DFT results

According to r2SCAN, WMoCAl (P3m1, No. 156) has a resistivity at 300 K of 38.1 μΩ cm.